Simulation summary

Task: estimate the rev-vdW-DF2 result for SiI4 adsorbed on Si-terminated tetragonal MoSi2(112) precovered with 7.3 Si per nm² (1.24 nm² cell) (remark: the search may have missed a lower arrangement of the layer).
Answer: longest I-Si bond length within the adsorbate 2.49 Å

Task: estimate the rev-vdW-DF2 result for SiHI3 surface species on a TaSi2(10-12) slab with silicon termination.
Answer: longest I-Si bond length within the adsorbate 2.46 Å and Si-H bond length within the adsorbate 1.53 Å

Task: estimate the rev-vdW-DF2 result for SiH2I2 adsorbed on C49 TiSi2(021) with Si termination (a < c < b setting).
Answer: longest I-Si bond length within the adsorbate 2.47 Å and Si-H bond length within the adsorbate 1.49 Å